Task: estimate the DFT-r2SCAN result for ordered InTe0.5S0.5 in Fmmm, no. 69 (+1.6% uniaxial strain along [001], other dimensions held).
Answer: energy relative to the unstrained cell 0.887 meV/atom and uniaxial stress, positive in tension 0.585 GPa

Q: What does DFT (LDA) give for a sheet of CaCl2 (calcium chloride) (+3% uniaxial strain in its plane, at right angles to a shortest lattice vector)?
A: The energy relative to the unstrained cell is 3.176 meV/atom and the uniaxial stress, positive in tension is 0.744 N/m.

Q: What does GFN1-xTB (tight binding) give for NiCo3Si4 in R3, no. 146 (-1.5% biaxial strain in the (0001) plane)?
A: The energy relative to the unstrained cell is 3.811 meV/atom and the mean in-plane stress, positive in tension is -3.573 GPa.

Q: What does PET-OMAD-S (machine-learned potential) give for LaSb2As3 in P-6m2, no. 187 (-0.75% biaxial strain in the (10-10) plane)?
A: The energy relative to the unstrained cell is 0.782 meV/atom and the mean in-plane stress, positive in tension is -0.633 GPa.

Q: What does PET-MAD-S 1.6 (machine-learned potential) give for MgV2O6 (magnesium metavanadate) in C2/m, no. 12 (+0.8% uniaxial strain along [100])?
A: The energy relative to the unstrained cell is 0.149 meV/atom and the uniaxial stress, positive in tension is 0.414 GPa.

Q: What does PET-MAD-S 1.6 (machine-learned potential) give for ordered Ga0.5Al0.5N in P3m1, no. 156 (+1% uniaxial strain along [11-20])?
A: The energy relative to the unstrained cell is 1.119 meV/atom and the uniaxial stress, positive in tension is 3.179 GPa.

Q: What does PET-OMat-S (machine-learned potential) give for GaLi2 in Cmcm, no. 63 (+1.5% biaxial strain in the (010) plane)?
A: The energy relative to the unstrained cell is 1.178 meV/atom and the mean in-plane stress, positive in tension is 0.821 GPa.

Task: estimate the PET-OMat-S (machine-learned potential) result for ordered Cd0.5Hg0.5S in Pmm2, no. 25 (-3% biaxial strain in the (100) plane, other dimensions held).
Answer: energy relative to the unstrained cell 18.58 meV/atom and mean in-plane stress, positive in tension -3.958 GPa

Task: estimate the AM05 result for GeSi7 in Pmm2 (+1.5% shear strain between [100] and [010]).
Answer: energy relative to the unstrained cell 0.669 meV/atom and shear stress 0.700 GPa

Task: estimate the rev-vdW-DF2 result for GeBi4Te7 in P-3m1, no. 164 (-1% uniaxial strain along [0001]).
Answer: energy relative to the unstrained cell 0.407 meV/atom and uniaxial stress, positive in tension -0.295 GPa

Task: estimate the PET-OMAD-S (machine-learned potential) result for a sheet of ordered W0.5Mo0.5S2 (+1% biaxial strain in its plane).
Answer: energy relative to the unstrained cell 3.076 meV/atom and mean in-plane stress, positive in tension 1.700 N/m

Task: estimate the non-SCC DFTB (tight binding) result for SiO2 in C2 (-3% uniaxial strain along [010], other dimensions held).
Answer: energy relative to the unstrained cell 4.769 meV/atom and uniaxial stress, positive in tension -3.123 GPa